{"compound": "CaRuO3", "space_group": "P6322", "system": "Y substituting for Ca, 1 in 6", "method": "SevenNet-l3i5 (machine-learned potential)", "energy of substitution [eV]": -1.95}
{"compound": "Ca2La3Sn3", "space_group": "P63/mcm", "system": "neutral Sn vacancy, 32-atom cell, from the pure elements", "method": "r²SCAN+rVV10", "defect formation energy [eV]": 3.14}
{"compound": "TlO3Cl", "space_group": "R3m", "system": "(11-20) surface, 6.0 Å film", "method": "DFT-r2SCAN", "EA [eV]": 2.06}
{"compound": "2H-NbS2", "system": "Sr replacing Nb (Sr_Nb), 1 out of 8", "method": "rVV10", "energy of substitution [eV]": 2.24}
{"compound": "cubic SnPt7", "space_group": "No. 225", "system": "neutral Pt-site vacancy (V_Pt) (next to 12 Pt), 32-atom simulation cell", "method": "DFT-r2SCAN", "N(E) within ~0.4 eV of EF [states/eV per atom]": 0.969}
{"compound": "orthorhombic VZnO3", "space_group": "No. 63", "system": "(010) surface, film thickness 10.2 Å", "method": "DFT-r2SCAN", "EA [eV]": 4.41}
{"compound": "cubic RuFeSr2O6", "space_group": "No. 225", "method": "DFT-PBEsol", "remark": "doubtful", "cell volume per atom [Å³/atom]": 11.6}
{"compound": "tetragonal Ru3Ta2", "space_group": "No. 139", "method": "DFT-r2SCAN", "cell volume per atom [Å³/atom]": 15.7}